Simulation summary

When BaSrCdAs2 (Cmc21) (-3% biaxial strain in the (001) plane, other dimensions held) is calculated with HSE06, the calculated E$_{gap}$ is 1.30 eV.
When BeSeTeZn (#156) (1.5 GPa) is calculated with DD-RSH-CAM, the calculated E$_{gap}$ is 2.69 eV.
We ran HSE12s on Mo$_2$PtRh intermetallic (#25) and found that its calculated E$_{gap}$ is 0.00 eV.
We ran HSE06 on ZrGaAl$_2$ intermetallic (#139) and found that its calculated E$_{gap}$ is 0.00 eV.